{"formula": "rhombohedral ordered Ga0.75Al0.25Sb", "sg": "R3m", "case": "Vac_Sb (q = 0) defect (site 4 of 4), 32-atom cell, from the pure elements", "xc": "LDA", "defect formation energy [eV]": 2.87}
{"formula": "trigonal Sr2H3I", "sg": "P-3m1", "case": "Vac_H (q = 0) defect (12-fold site), 24-atom cell, from the pure elements", "xc": "GGA-PBEsol", "remark": "doubtful: it includes the strain energy of another functional's geometry", "defect formation energy [eV]": 0.98}
{"formula": "tetragonal GaAl2As3", "sg": "I-4m2", "case": "Ga_i (q = 0) defect, 30-atom cell, from the pure elements", "xc": "LAK", "remark": "doubtful: it includes the strain energy of another functional's geometry", "defect formation energy [eV]": 4.15}
{"formula": "CdZnS2", "sg": "P-4m2", "case": "neutral Cd-on-Zn antisite, 32-atom cell, from the pure elements", "xc": "r²SCAN", "defect formation energy [eV]": 0.37}
{"formula": "AgCrSe2", "sg": "R3m", "case": "neutral F interstitial, under +1% of biaxial strain in the (0001) plane, 28-atom cell, from the pure elements", "xc": "GGA-PBE", "defect formation energy [eV]": -1.44}
{"formula": "trigonal Hf2CN", "sg": "P-3m1", "case": "C_N (q = 0) defect, 36-atom cell, from the pure elements", "xc": "SCAN", "remark": "doubtful: it includes the strain energy of another functional's geometry", "defect formation energy [eV]": 2.18}
{"formula": "KSn2Cl5", "sg": "Fmmm", "case": "neutral Li interstitial, 32-atom cell, from the pure elements", "xc": "PET-OMat-S (machine-learned potential)", "defect formation energy [eV]": -1.07}
{"formula": "rhombohedral ordered In0.4Ga0.4Al0.2As", "sg": "R3m", "case": "Al_As (q = 0) defect (next to 1 Al and 3 In), 40-atom cell, from the pure elements", "xc": "GGA-PBE", "remark": "doubtful", "defect formation energy [eV]": 2.15}
{"formula": "trigonal Ge2Sc2Te5", "sg": "P-3m1", "case": "Vac_Ge (q = 0) defect, 36-atom cell, from the pure elements", "xc": "vdW-DF-C09", "remark": "doubtful: it includes the strain energy of another functional's geometry", "defect formation energy [eV]": 0.63}
{"formula": "trigonal ordered Mo0.5W0.5S1.5Se0.5", "sg": "P3m1", "case": "Vac_S (q = 0) defect (site 4 of 6), 36-atom cell, from the pure elements", "xc": "PET-OMat-S+D3(BJ) (machine-learned potential)", "defect formation energy [eV]": 3.54}
{"formula": "rhombohedral Zr4WC5", "sg": "R-3m", "case": "Vac_Zr (q = 0) defect (site 2 of 2), 30-atom cell, from the pure elements", "xc": "GGA-PBEsol", "defect formation energy [eV]": 9.48}
{"formula": "trigonal ordered Hf0.75Zr0.25Se2", "sg": "P-3m1", "case": "Vac_Hf (q = 0) defect (site 1 of 2), 36-atom cell, from the pure elements", "xc": "MACE-MPA-0 (machine-learned potential)", "remark": "doubtful: it includes the strain energy of another functional's geometry", "defect formation energy [eV]": 7.00}